Within NEVPT2, perovskite LaInO₃ is found to have a Cr³⁺ ⁴T2 band energy of 1.98 eV and an E(⁴T_1(F)) of Cr³⁺ of 2.98 eV.